Compound	Case	Functional	Remark	(+1/-1) charge transition level above the VBM of orthorhombic HfO2 [eV]	EC − ε(+1/-1) for orthorhombic HfO2 [eV]	Defect level (+1/-1) above EV of a-SiO2 [eV]	(+1/-1) charge transition level below the CBM of amorphous SiO2 [eV]
interstitial H near the interface of orthorhombic HfO2(100) on amorphous SiO2	6.4 Å into the amorphous SiO2 from interface 1, bonded to 1 O at charge +1, bonded to 1 Si at charge -1	HSE06	one site in one model; its depth differs with its charge; this method missed its lab check	4.22	1.81	4.68	2.79